hydrogen interstitial (H_i) in a-In-Mg-Zn-O with In:Mg:Zn = 3:1:2, site average | r2SCAN (remark: a learned potential made the glass; not checked against measurements; in r2SCAN it would probably ionise first at some sites) | min. hopping barrier (single hop), H moving among metals, charge state -1 0.73 eV
oxygen interstitial (O_i) in a-In-Ga-Zn-O with In:Ga:Zn = 4:2:3, site average | DD-PBE0 (remark: a learned potential made the glass; not checked against measurements; it may sooner change its charge at most sites; a lower hop is often missed) | lowest single-hop barrier (charge 0, the O-O bond passes to another pair of O) 1.41 eV
F_O in amorphous In-Ga-Zn-O (In:Ga:Zn = 5:1:6), site average | r2SCAN (remark: a learned potential made the glass; not checked against measurements; a lower hop is often missed; one hop doesn't show how mobile it is) | minimum migration barrier for a single F hop in the +1 charge state 1.68 eV
an O vacancy in amorphous In-Sn-Zn oxide (In:Sn:Zn = 1:1:1), mean over sites | HSE06 (remark: a learned potential made the glass; not checked against measurements) | Em,min for one vacancy hop, q = +2 0.60 eV